DFT results

When the bound Ar–vacancy pair, with the vacancy on the Au site, in AuAl₂ in Fm3̄m is calculated with r²SCAN (remark: not checked against measurements), the log10 of the vacancy concentration per host atom required to trap 50% of the Ar at 100 °C is -35.6, the log10 of the vacancy concentration per host atom required to trap 50% of the Ar at 400 °C is -20.1 and the log10 of the vacancy concentration per host atom required to trap 50% of the Ar at 800 °C is -12.9. When the bound Ar–vacancy pair, with the vacancy on the Al site, in TiAl in P4/mmm is calculated with r2SCAN+rVV10 on rescaled r2SCAN geometries (remark: not checked against measurements; run without spin, though r2SCAN would give the crystal moments), the log10 of the vacancy concentration per host atom required to trap 50% of the Ar at 100 °C is -64.2, the log10 of the vacancy concentration per host atom required to trap 50% of the Ar at 400 °C is -36.0 and the log10 of the vacancy concentration per host atom required to trap 50% of the Ar at 800 °C is -22.8. When Ar at a vacancy trap site in Pd in Fm3̄m is calculated with PBEsol on rescaled r2SCAN geometries (remark: not checked against measurements; run without spin, though r2SCAN would give the crystal moments; the small cell strains the interstitial, raising its energy), the log10 of the vacancy concentration per host atom required to trap 50% of the Ar at 100 °C is -75.9, the log10 of the vacancy concentration per host atom required to trap 50% of the Ar at 400 °C is -41.7 and the log10 of the vacancy concentration per host atom required to trap 50% of the Ar at 800 °C is -25.8. When the bound Ar–vacancy pair, with the vacancy on the N site, in HfN in Fm3̄m is calculated with RPBE on rescaled r2SCAN geometries (remark: not checked against measurements; the small cell strains the interstitial, raising its energy), the log10 of the vacancy concentration per host atom required to trap 50% of the Ar at 100 °C is -47.1, the log10 of the vacancy concentration per host atom required to trap 50% of the Ar at 400 °C is -26.1 and the log10 of the vacancy concentration per host atom required to trap 50% of the Ar at 800 °C is -16.3. When the bound Ar–vacancy pair, with the vacancy on the Si site, in TiSi₂ in Cmcm (energetically preferred site on the Si sublattice) is calculated with RPBE on rescaled r2SCAN geometries (remark: not checked against measurements; the lowest interstitial has a host atom off its site, which may take a high barrier to reach; the small cell strains the interstitial, raising its energy; includes the vacancy's move to another kind of site), the log10 of the vacancy concentration per host atom required to trap 50% of the Ar at 100 °C is -59.5, the log10 of the vacancy concentration per host atom required to trap 50% of the Ar at 400 °C is -33.1 and the log10 of the vacancy concentration per host atom required to trap 50% of the Ar at 800 °C is -20.9. When Ar trapped at a vacancy of O in RuO2 in P42/mnm is calculated with r²SCAN (remark: not checked against measurements; run without spin, though r2SCAN would give the crystal moments; the small cell strains the interstitial, raising its energy), the log10 of the vacancy concentration per host atom required to trap 50% of the Ar at 100 °C is -76.3, the log10 of the vacancy concentration per host atom required to trap 50% of the Ar at 400 °C is -42.3 and the log10 of the vacancy concentration per host atom required to trap 50% of the Ar at 800 °C is -26.6. We ran r²SCAN on the bound Ar–vacancy pair, with the vacancy on the Os site, in OsAl in Pm3̄m (remark: not checked against measurements; the small cell strains the interstitial, raising its energy) and found that its log10 of the vacancy concentration per host atom required to trap 50% of the Ar at 100 °C is -88.5, its log10 of the vacancy concentration per host atom required to trap 50% of the Ar at 400 °C is -49.0 and its log10 of the vacancy concentration per host atom required to trap 50% of the Ar at 800 °C is -30.7.